Antisite silicon on the scandium sublattice in thortveitite-type scandium pyrosilicate (under the most favorable growth conditions for the defect) was studied in r2SCAN with HSE06 band edges (remark: further charges may be stable), where its defect formation energy ΔH_D,q (q = +1, E_F = E_V) equals -1.82 eV.

Within r2SCAN with HSE06 band edges, lithium replacing zinc in LaZnSbO (No. 129) (under the most favorable growth conditions for the defect) (remark: Its formation energy is below zero at every Fermi level, so either the crystal takes up this defect in bulk, or a competing phase that would limit it isn't listed) is found to have a defect formation energy ΔH_D,q (q = 0, E_F = E_V) of -0.14 eV and a defect formation energy ΔH_D,q (q = -1, E_F = E_V) of -0.13 eV.

Nitrogen replacing tellurium in ScSbTe3 (No. 62) (4c site (0.49, 0.25, 0.62), most favorable growth conditions for this defect) was studied in r2SCAN+rVV10 with HSE06 band edges, where its defect formation energy ΔH_D,q (q = 0, E_F = E_V) equals 1.72 eV and its defect formation energy ΔH_D,q (q = -1, E_F = E_V) equals 1.73 eV.

Within r2SCAN with HSE06 band edges, magnesium replacing lithium in lithium caesium sulphate (CsLiSO4) (No. 62) (under the most favorable growth conditions for the defect) (remark: The perfect crystal gains by a distortion that a defect or a carrier set off in another calculation, so it is probably unstable at 0 K, and these numbers are for the undistorted form) is found to have a defect formation energy ΔH_D,q (q = +1, E_F = E_V) of -2.78 eV, a defect formation energy ΔH_D,q (q = 0, E_F = E_V) of 3.45 eV and a defect formation energy ΔH_D,q (q = -1, E_F = E_V) of 10.53 eV.

Nitrogen replacing oxygen in double perovskite Ba2ScTaO6 (under the most favorable growth conditions for the defect) was studied in r2SCAN with HSE06 band edges, where its defect formation energy ΔH_D,q (q = +1, E_F = E_V) equals 0.52 eV, its defect formation energy ΔH_D,q (q = 0, E_F = E_V) equals 1.96 eV and its defect formation energy ΔH_D,q (q = -1, E_F = E_V) equals 3.80 eV.

Within r2SCAN+rVV10 with HSE06 band edges, Ag vacancy in Ag3SbSe2S2 (C2) (site 4c at 0.22 0.34 0.27, in the growth that favours it most) is found to have a defect formation energy ΔH_D,q (q = 0, E_F = E_V) of 1.02 eV and a defect formation energy ΔH_D,q (q = -1, E_F = E_V) of 1.06 eV.

Within r2SCAN+rVV10 with HSE06 band edges, barium replacing potassium in RbKS (No. 62) (under the most favorable growth conditions for the defect) is found to have a defect formation energy ΔH_D,q (q = +1, E_F = E_V) of -1.98 eV and a defect formation energy ΔH_D,q (q = 0, E_F = E_V) of 1.35 eV.

Oxygen replacing nitrogen in ordered ZnGe0.5Si0.5N2 (No. 82) (host decomposition products as atomic reservoirs) was studied in r2SCAN with HSE06 band edges (remark: further charges may be stable), where its defect formation energy ΔH_D,q (q = +1, E_F = E_V) equals -1.76 eV and its defect formation energy ΔH_D,q (q = -1, E_F = E_V) equals 5.96 eV.